First-principles data

[r2SCAN meta-GGA] Hf2Ni3IrSi4 in P-4m2, #115: mean Bader atomic volume of hafnium = 13.4 Å3, mean Bader atomic volume of nickel = 13.7 Å3, mean Bader atomic volume of iridium = 21.1 Å3, mean Bader atomic volume of silicon = 12.1 Å3
[r2SCAN+rVV10] Sr2GeTeSe5 in Cmc2_1, #36: calculated band gap = 0.0 eV
[r2SCAN meta-GGA] La2Mg4CuAu in Amm2, #38 (remark: metallic, and in good metals electrons carry most of the heat): bulk/shear modulus ratio = 1.94, longitudinal sound velocity = 4.01 km s⁻¹, shear sound velocity = 2.22 km s⁻¹, average acoustic velocity = 2.47 km s⁻¹, Debye temperature = 254 K, κL,min = 0.56 W m⁻¹ K⁻¹
[r2SCAN+U] Li2FeBr4 in Cmmm, #65: site-averaged Fe spin moment (incl. induced contributions) = 4 μB
[HSE06 hybrid DFT] Ag2Te2S in C2/m: calculated band gap = 0.0 eV
[r2SCAN+U] Ba5Cr3O12F in P6_3, #173: bulk/shear modulus ratio = 2.40, longitudinal sound velocity = 4.58 km s⁻¹, shear sound velocity = 2.37 km s⁻¹, average acoustic velocity = 2.65 km s⁻¹, Debye temperature = 304 K, κL,min = 0.77 W m⁻¹ K⁻¹
[r2SCAN meta-GGA] Ag3GeBr2F6 in C2/m: magnetic moment = 0.1 μ_B/atom
[r2SCAN meta-GGA] CaNi2Pt in R-3m, #166: calculated band gap = 0.0 eV
[r2SCAN+rVV10] Cs2Y2ZrSe6 in C2/m, #12: bulk/shear modulus ratio = 1.70, longitudinal sound velocity = 3.63 km s⁻¹, shear sound velocity = 2.08 km s⁻¹, average acoustic velocity = 2.31 km s⁻¹, Debye temperature = 215 K, κL,min = 0.42 W m⁻¹ K⁻¹
[r2SCAN shifted to the HSE06 gap] AgAs3S5 in C2/m, #12: n(589 nm) at 32° from c = 3.68, refractive index at 589 nm in a direction 40° from the a axis = 4.52, refractive index along the b axis at 589 nm = 5.27
[r2SCAN+U shifted to the HSE06 gap] CdNiF4 in Cmmm, #65: n(0) = 1.54, optical permittivity ε_opt = 2.38, optical constant n at 589 nm = 1.56, birefringence Δn at long wavelengths = 0.030, optical birefringence at 589 nm = 0.031, Abbe number Vd = 62
[r2SCAN+rVV10 shifted to the HSE06 gap] Cs3TiTe3 in C2/m: calculated onset–gap separation (E_onset − E_gap) = 0.13 eV, direct-transition absorption onset at α = 10 × 10⁴ cm⁻¹ = 3.20 eV, absorption coefficient at 589 nm from direct transitions = 2.7 per μm, ideal solar cell efficiency for a 0.5 μm thick absorber with direct absorption only = 18.9 %
[r2SCAN meta-GGA] Mg2PdBi2 in Ibam, #72: N_4d(EF) of Pd in states/(eV·Pd atom) = 0.29, N_6s(EF) of Bi in states/(eV·Bi atom) = 0.013, N_6p(EF) of Bi in states/(eV·Bi atom) = 0.73
[r2SCAN meta-GGA] VMn2Zn in P4/mmm, #123: DOS at the Fermi level = 0.22 per eV per atom
[r2SCAN+SOC] LiAlS3O6Cl4 in Pnma, #62: r²SCAN bandgap including SOC = 3.01 eV
[r2SCAN+rVV10] CsLiPuCl6 in P-31c, #163: NV (300 K) = 3e+20 cm⁻³, spacing between the uppermost valence band and the next one of like spin = 0.00 eV, splitting between the highest spin-up and highest spin-down valence states = 0.80 eV
[HSE06 hybrid DFT] K2NaRhF6 in Fm-3m: calculated band gap = 4.5 eV
[r2SCAN+rVV10] RbLaTeSe in R3m: me* (DOS) = 1.6 m0, CB effective density of states at room temperature = 5e+19 cm⁻³, energy separation between the two lowest conduction bands = 0.94 eV, effective hole mass = 0.98 m0, valence band DOS mass = 1.8 m0, NV (300 K) = 6.2e+19 cm⁻³
[r2SCAN+rVV10] Sn3GeS6 in P2_1/m, #11: effective electron mass in the b direction = 0.67 m0, electron m* at 11° relative to the a axis = 1.1 m0, effective mass of electrons at an angle of 11° to the normal of the ab plane = 4.9 m0
[r2SCAN meta-GGA] Nb4Cr2C3P3 in C2/c, #15: mean Bader atomic volume of niobium = 11.9 Å3, mean Bader atomic volume of chromium = 9.1 Å3, mean Bader atomic volume of carbon = 11.7 Å3, mean Bader atomic volume of phosphorus = 18.0 Å3
[r2SCAN meta-GGA] Zr2TeSe2 in C2/c: N_4d(EF) of Zr in states/(eV·Zr atom) = 1.14, N_5s(EF) of Te in states/(eV·Te atom) = 0.003, N_5p(EF) of Te in states/(eV·Te atom) = 0.18, N_4p(EF) of Se in states/(eV·Se atom) = 0.13
[r2SCAN+rVV10] C10H12N4O5S2Zn in C2/c, #15: calculated smallest direct gap = 3.70 eV
[r2SCAN meta-GGA] spinel CuCo2Se4 in Fd-3m: copper 3d occupation number per atom = 9.6, EF-referenced center of mass of the occupied Cu 3d partial DOS = -2.71 eV, cobalt 3d occupation number per atom = 7.7, EF-referenced center of mass of the occupied Co 3d partial DOS = -1.73 eV, selenium 4p occupation number per atom = 4.5, EF-referenced center of mass of the occupied Se 4p partial DOS = -3.75 eV
[r2SCAN meta-GGA] Zr6Os7Ga16 in Fm-3m, #225 (remark: metallic, and in good metals electrons carry most of the heat): bulk/shear modulus ratio = 2.66, longitudinal sound velocity = 4.87 km s⁻¹, shear sound velocity = 2.43 km s⁻¹, average acoustic velocity = 2.73 km s⁻¹, Debye temperature = 321 K, κL,min = 0.84 W m⁻¹ K⁻¹